According to DFT (r2SCAN), ordered In₀.₂Al₀.₈P (space group Imm2) (sheared by +2.25% between the [100] and [001] axes) has a lowest zone-centre optic mode frequency (negative when imaginary) of 77.65 1/cm, an average high-frequency dielectric constant of 7.735 and a mean long-wavelength refractive index of 2.781.

According to rMS-RPBEl, ordered Mg₀.₂₅Cd₀.₅Hg₀.₂₅Se (space group Pmm2) (remark: doubtful) has a harmonic average of the effective mass of holes over crystal directions of 0.235 m_0.

At the MACE-MPA-0 (machine-learned potential) level, Ag₂AuZn₃ (space group R3̄m) shows an elastic modulus C44 of 33.14 GPa, a Hill-averaged Poisson ratio of 0.341, a polycrystalline longitudinal sound velocity of 3.569 km/s, a transverse elastic wave velocity in the polycrystal of 1.752 km/s and a Debye temperature Θ_D from the average sound velocity of 229.6 K.

At the DFT (r2SCAN) level, ordered MgS₀.₅Te₀.₅ (space group R3m) (sheared by +4.5% between the [11̄00] and [0001] axes) (remark: without LO-TO splitting) shows a highest-frequency Γ mode without LO–TO splitting of 373 1/cm.

At the DFT (r2SCAN) level, SrAg₂SiS₄ (space group I222) shows a mean atomic volume of 22 Å³/atom.

According to DFT (r2SCAN), ordered K₀.₇₅Rb₀.₂₅Cl (space group Cmmm) has a ΔE_f of -2.2 eV/atom.

At the DFT (r2SCAN) level, CaIn2Se4 (space group Fd-3m) shows a density of 4.866 g/cm3, a mean nearest-neighbour distance of 2.783 Å, a unit-cell parameter a of 11.69 Å and a ⟨d⟩ from the Ca site to its 4 NNs of 2.791 Å.

At the DFT (r2SCAN) level, SrLaPt₂Ge₆ (space group Amm2) shows a near-Fermi-level density of states (DOS, window half-width ≈ 0.2 eV) of 0.310 states/eV per atom, a Hill-averaged shear modulus G_H of 42.79 GPa, an E_Hill of 111.9 GPa, a Hill-averaged Poisson ratio of 0.308, a polycrystalline longitudinal sound velocity of 4.243 km/s and a transverse elastic wave velocity in the polycrystal of 2.237 km/s.

According to hybrid DFT (HSE06), Au₂AgAl (space group R3̄m) has a computed band gap of 0.0 eV.

According to MACE-MPA-0 (machine-learned potential), InScAlN₃ (space group C2/m) has a ΔE_f of -0.9 eV/atom.

In experiments on unstrained YSi2 (phase not stated), the band gap is 0 eV (metallic, no gap). According to hybrid DFT (HSE06), tetragonal yttrium disilicide ((110) biaxial strain, ε = +1.5%) has a computed band gap of 0.0 eV.

At the DFT-PBEsol level, HfSn2O6 (space group P-31m) (+2.4% uniaxial strain along [0001]) shows a static ε_r of 18.

At the DFT-PBEsol level, GaIn3Sb3As (space group Pmm2) shows a lowest zone-centre optic mode frequency (negative when imaginary) of 34.22 1/cm.

At the DFT (r2SCAN) level, ordered HgSe₀.₂₅Te₀.₇₅ (space group I4̄2m) shows a lowest zone-centre optic mode frequency (negative when imaginary) of 14.05 1/cm.

According to r2SCAN+SOC, CdY₃C (space group Pm3̄m) (remark: doubtful: the average over energy may be far from the value at the Fermi level itself, and can even change the other way) has a near-Fermi-level density of states (DOS, window half-width ≈ 0.2 eV) of 1.304 states/eV per atom.

At the DFT (r2SCAN) level, In₂AlSb₃ (space group Imm2) shows a density of 5.196 g/cm3, a mean nearest-neighbour distance of 2.728 Å, a unit-cell parameter a of 4.544 Å, a b-axis lattice constant of 13.62 Å, a cell length c of 6.423 Å and a ⟨d⟩ from the Sb site to its 4 NNs of 2.783 Å.